Computed values

Q: What does DFT-r2SCAN give for a (10-10) slab of rhombohedral LiNbO3 (lithium niobate) [R3c] (LiNbO3-type structure, 13.3 Å slab, relaxed in the 1×1 cell, cut between atomic planes 1.13 Å apart, with O outermost on both sides, on one of the slab's two faces, for the outermost O atom) (remark: a lower magnetic state may have been missed; a lower structure may be missing; may depend on the slab's thickness)?
A: The minimum O–Nb separation (smallest of its 2 different values) is 1.763 Å and the minimum O–Nb separation (largest of its 2 different values) is 1.764 Å.